Simulation summary

| Compound | Space group | Functional | Result |
|---|---|---|---|
| Cd2NpI8 | C2/m | r²SCAN+rVV10 | average Bader volume of Cd 22.7 Å³; average Bader volume of Np 21.3 Å³; average Bader volume of I 49.0 Å³ |
| SrMg6Ge2 | P4/mmm | r²SCAN | minimum Ge–Ge interatomic distance 2.64 Å; minimum Mg–Ge interatomic distance 2.75 Å; minimum Mg–Mg interatomic distance 3.16 Å; minimum Sr–Ge interatomic distance 3.42 Å |
| LiAg5F8 | C2 | HSE06 | calculated smallest direct band-gap energy Eg,dir 1.54 eV |
| TeBr4 | C2/c | r²SCAN+rVV10 | energy separation between the two highest valence bands 0.11 eV |
| SrBi7Ti6O24 | P1 | r²SCAN | net magnetization 0.03 μB/atom |
| CaNi4O8 | R-3m | r²SCAN+U | DOS effective mass md* of the conduction band 5.2 m₀; NC (300 K) 3e+20 cm^-3; gap to the next-higher conduction band in the same spin channel 0.01 eV; mh* 3.5 m₀; density of states effective mass of holes 6.6 m₀; valence band effective density of states Nv at 300 K 4.3e+20 cm^-3 |
| tellurium tetrachloride | C2/c | r²SCAN+rVV10 | minimum Te–Cl interatomic distance 2.34 Å |
| Ti3CoNi2 | P-3m1 | r²SCAN | Ti 3d orbital occupancy per atom 3.0; titanium 3d band centre (filled states only, Fermi level at zero) -2.18 eV; Co 3d orbital occupancy per atom 7.8; cobalt 3d band centre (filled states only, Fermi level at zero) -2.64 eV; Ni 3d orbital occupancy per atom 8.8; nickel 3d band centre (filled states only, Fermi level at zero) -2.59 eV |